Simulation summary

cobalt palladium copper hydride (Co$_{3}$Pd$_{2}$Cu$_{4}$H$_{5}$) [I4/mmm] was studied in r2SCAN, where its bulk modulus B$_{0}$ equals 157 GPa.
trigonal K$_{1.5}$Na$_{0.5}$SeO$_{4}$ was studied in AFQMC on cohesion (with the RPA's size correction), where its AFQMC atomization energy per atom equals 3.79 eV/atom and its relative correlation contribution to the cohesive energy equals 51 %.
Within r2SCAN, Co2HfAl [Fm-3m] is found to have a highest magnetic moment on any atom of 1.17 μB, a magnetic polarization J of 0.00 T, an abs((N_↑ − N_↓)/(N_↑ + N_↓)) at E$_{F}$ of 0.00 % and an energy of the lowest non-ferromagnetic order relative to the ferromagnetic state of -37 meV per magnetic atom. In the lab, it shows a saturation moment per atom of 0.203 μB (at 4.2 or 5 K).
Within r2SCAN+U+rVV10, bismuth vanadium oxide (Bi$_{2}$VO$_{4}$) [P2$_{1}$/c] is found to have a ρ of 8.23 g/cm³ and an E$_{compound}$ − E$_{competing}$ phases of 56 meV atom⁻¹.
CaTiP2O6 [P-3m1] was studied in r2SCAN+U, where its theoretical direct band gap equals 0.94 eV.
The (10-10) surface of Cu3P [P63cm] was studied in r2SCAN+rVV10, where its γ$_{surf}$ equals 1.15 J/m2.
Within r2SCAN+U+rVV10, NiSb$_{3}$O$_{6}$ [Cmmm] is found to have a ΔH$_{f}$ of -1.24 eV/atom.
The (20$\bar{2}$1) face of cobalt beryllium boride (Co$_{2}$BeB) [P$\bar{6}$m2] was studied in r2SCAN, where its γ$_{surf}$ equals 2.28 J/m2.